First-principles data

amorphous Si$_{0.88}$B$_{0.12}$O$_{1.94}$ by DFT-r2SCAN (remark: a learned potential made the glass) -> static dielectric constant 3.53
amorphous Zr50Ti35Nb15 oxide by DFT-r2SCAN (remark: a learned potential made the glass) -> static dielectric constant 25.0
amorphous La$_{0.6}$Zr$_{0.4}$O$_x$N$_y$ (N/(N+O) = 0.1) by DFT-r2SCAN (remark: a learned potential made the glass) -> static dielectric constant 25.7
amorphous H$_{0.35}$N$_{0.3}$Si$_{0.2}$B$_{0.15}$ (1.552 g/cc) by DFT-r2SCAN (remark: a learned potential made the glass) -> static dielectric constant 4.06
amorphous B$_{47}$C$_7$N$_{46}$ (3.114 g/cc) by DFT-r2SCAN (remark: a learned potential made the glass) -> static dielectric constant 9.34
amorphous Si$_{0.57}$Al$_{0.43}$O$_{1.785}$ by DFT-r2SCAN (remark: a learned potential made the glass) -> static dielectric constant 5.32
amorphous Si$_{0.7}$B$_{0.3}$O$_{1.85}$ by DFT-r2SCAN (remark: a learned potential made the glass) -> static dielectric constant 3.69
amorphous Ge$_{0.1}$Te$_{0.1}$Se$_{0.8}$ by DFT-r2SCAN (remark: a learned potential made the glass) -> static dielectric constant 10.6